At the r²SCAN level, Mg$_3$Pd$_3$In$_2$ (Immm, No. 71) shows a mean atomic volume of 18.6 Å3/atom.
At the r²SCAN level, NiSiAsP$_2$ (Cm, No. 8) shows a real part of the relative permittivity at 633 nm of 14 and an imaginary part of the dielectric function at 633 nm of 15.
At the r²SCAN level, Ir-193 Moessbauer spectrometry of Ba$_3$IrIn (P2$_1$/c, No. 14) shows an Ir IS vs. Ir metal of 1.90 mm/s.
At the HSE06 level, Ba3GaAs3 (Cmce) shows a theoretical band gap of 1.10 eV.
According to r²SCAN, Mn$_3$Pd$_{12}$Sn (P4/mmm, No. 123) has a ρλ along the worst axis of 15.2 ×10⁻¹⁶ Ω m² and a spin polarization of the current of 18 %.
At the r²SCAN level, L12 ytterbium trialuminide shows a volume-specific absorption cross-section σ$_{abs}$/V of a small sphere in H₂O (400–700 nm) of 9.2 μm²/μm³ and a volume-specific absorption cross-section σ$_{abs}$/V of a small sphere in H₂O (700–1350 nm) of 4.7 μm²/μm³.
According to r²SCAN, ErCoGa (Pnma, No. 62) has an ε″ (interband, 3 eV) of 13 and an ε″ (interband, 5 eV) of 7.6.
According to r²SCAN+rVV10, CsReCl$_4$ (Ama2, No. 40) has a first-neighbor distance r(Re–Cl) of 2.31 Å and a first-neighbor distance r(Cs–Cl) of 3.33 Å.
At the r²SCAN level, Sc$_6$MgAl$_3$ (P2$_1$/m, No. 11) shows an average atomic basin volume of scandium from Bader analysis of 15.2 Å³, an average atomic basin volume of magnesium from Bader analysis of 20.4 Å³ and an average atomic basin volume of aluminum from Bader analysis of 32.6 Å³.
According to r²SCAN, MgZnSe$_2$ (P3m1, No. 156) has a convex hull distance ΔE$_{hull}$ of 95 meV/atom, a cohesive energy of 3.13 eV/atom and a theoretical density of 4.57 g/cc.
According to r²SCAN+rVV10, C$_{12}$H$_{11}$CuIN$_3$O (P$\bar{1}$, No. 2) has a ⟨q$_{Bader}$⟩(Cu) of 0.55 e, a ⟨q$_{Bader}$⟩(C) of 0.35 e, a ⟨q$_{Bader}$⟩(O) of -1.22 e, a ⟨q$_{Bader}$⟩(N) of -1.32 e, a ⟨q$_{Bader}$⟩(H) of 0.08 e and a ⟨q$_{Bader}$⟩(I) of -0.52 e.
According to r²SCAN + spin-orbit coupling, olivine-type Lu$_2$ZnS$_4$ has a spin-orbit split-off energy of 0.11 eV, a spin splitting ΔE$_{VB}$ of 0.00 meV, a spin-splitting parameter α of the valence band of 0.00 eV Å, a conduction-band spin splitting of 0.00 meV and a spin-splitting coefficient α for conduction electrons of 0.00 eV Å.
According to r²SCAN, Y$_2$Rh$_6$Si (Fm$\bar{3}$m, No. 225) has a real part of the relative permittivity at 633 nm of 8.5 and an imaginary part of the dielectric function at 633 nm of 30.
At the r²SCAN shifted to the HSE06 gap level, hilgardite-type Pb$_2$B$_5$O$_9$I shows a refractive index in the long-wavelength limit of 2.03, an ε$_∞$ of 4.11, a refractive index at 589 nm of 2.10, a birefringence Δn at long wavelengths of 0.172, an optical anisotropy Δn (589 nm) of 0.226 and an Abbe no. of 18.
At the r²SCAN+rVV10 level, Sr$_6$Si$_2$NF (Fm$\bar{3}$m, No. 225) shows a density of states effective mass for electrons of 0.25 m_0, a N$_C$ (300 K) of 3.1e+18 per cm³, an energy difference between the first and second conduction bands of 0.00 eV, a hole effective mass m$_p$* of 0.10 m_0, a density-of-states mass m$_d$* for holes of 0.34 m_0 and a VB effective density of states at room temperature of 4.9e+18 per cm³.
At the r²SCAN level, HfRu$_2$IrB (P4/mmm, No. 123) shows a theoretical SOC-corrected band gap of 0.00 eV.
According to r²SCAN, Mg4Ni (I4/m) has a ⟨q$_{Bader}$⟩(Mg) of 1.13 e and a ⟨q$_{Bader}$⟩(Ni) of -4.53 e.
According to r²SCAN, CuAuAl (C2/m, No. 12) has a first-neighbor distance r(Au–Al) of 2.55 Å and a shortest Cu–Cu distance of 2.55 Å.
According to r²SCAN+rVV10, Fr$_2$LiAmCl$_6$ (Fm$\bar{3}$m, No. 225) has a first-neighbor distance r(Li–Cl) of 2.58 Å, a first-neighbor distance r(Am–Cl) of 2.70 Å and a first-neighbor distance r(Fr–Cl) of 3.74 Å.
At the r²SCAN+rVV10 level, Mg$_2$ZrN$_2$ (P$\bar{3}$m1, No. 164) (remark: metallic, and in good metals electrons carry most of the heat) shows a Wiedemann–Franz estimate of the electron thermal conductivity in r2SCAN at room temperature of 44 W/(m K), a B/G of 1.92, a longitudinal speed of sound of 7.07 km/s, a transverse speed of sound of 3.92 km/s, a mean sound speed of 4.37 km/s, a T$_{Debye}$ of 545 K and a minimum phonon thermal conductivity of 1.5 W/(m K).
According to r²SCAN+rVV10, TiPtBi (R$\bar{3}$m, No. 166) has a ⟨ε$_2$^inter⟩ (800–2500 nm) of 16.
According to r²SCAN+rVV10, C$_{12}$H$_{16}$Cl$_4$CuN$_2$ (C2/c, No. 15) has a formation energy of -0.25 eV/atom.
According to r²SCAN, RhPdP (F$\bar{4}$3m, No. 216) has a reflectivity for light of wavelength 450 nm of 34 %, a reflectivity for light of wavelength 550 nm of 54 %, a reflectivity for light of wavelength 633 nm of 58 % and a reflectivity for light of wavelength 650 nm of 58 %.
According to r²SCAN, Ba$_3$ScB$_9$O$_{18}$ (P6$_3$/m, No. 176) has a density of states effective mass for electrons of 24 m_0, a N$_C$ (300 K) of 3e+21 per cm³, an energy difference between the first and second conduction bands of 0.00 eV, a hole effective mass m$_p$* of 5.7 m_0, a density-of-states mass m$_d$* for holes of 10 m_0 and a VB effective density of states at room temperature of 8.3e+20 per cm³.
At the r²SCAN level, Zr$_2$Ti$_2$SbAs (I4mm, No. 107) shows a ρλ along the worst axis of 49.7 ×10⁻¹⁶ Ω m².
At the r²SCAN level, LaCo$_4$Ge$_6$ (I$\bar{4}$2m, No. 121) shows an electric field gradient (EFG) V$_{zz}$ at lanthanum nuclei of 14.8 ×10²¹ V/m², a La quadrupolar asymmetry parameter η$_Q$ of 0.00, an absolute value of eQV_zz/h at the lanthanum nucleus of 73.8 MHz, a highest pure quadrupole resonance frequency of lanthanum of 15.8 MHz, an electric field gradient (EFG) V$_{zz}$ at cobalt nuclei of -3.05 ×10²¹ V/m² and a Co quadrupolar asymmetry parameter η$_Q$ of 0.38.
At the r²SCAN level, Ti$_3$SnO$_7$ (P2$_1$/m, No. 11) shows a ⟨q$_{Bader}$⟩(Ti) of 2.34 e, a ⟨q$_{Bader}$⟩(Sn) of 1.49 e and a ⟨q$_{Bader}$⟩(O) of -1.22 e.
According to r²SCAN, Ca$_8$Cr$_3$N$_8$ (C2/m, No. 12) has a mean atomic volume of 16.1 Å3/atom.
According to r²SCAN+rVV10, BaIrSb$_2$ (Cmcm, No. 63) has a first-neighbor distance r(Ir–Sb) of 2.60 Å and a first-neighbor distance r(Ba–Sb) of 3.58 Å.
According to r²SCAN, V$_6$W$_5$Ge (Immm, No. 71) has a V 3d electron count per atom (filled states) of 3.9, a barycentre of the filled part of the V 3d band referenced to the Fermi energy of -1.77 eV, a W 5d electron count per atom (filled states) of 5.0, a barycentre of the filled part of the W 5d band referenced to the Fermi energy of -2.30 eV, a Ge 4s electron count per atom (filled states) of 1.4 and a barycentre of the filled part of the Ge 4s band referenced to the Fermi energy of -9.73 eV.
At the r²SCAN + spin-orbit coupling level, Al$_2$GeBr$_8$ (C2/m, No. 12) shows a r2SCAN E$_g$ w/ SOC of 3.63 eV.
According to r²SCAN+rVV10, W$_3$Te$_4$S$_2$ (P3m1, No. 156) has a N(E$_F$) including spin-orbit coupling of 0.07 per eV per atom.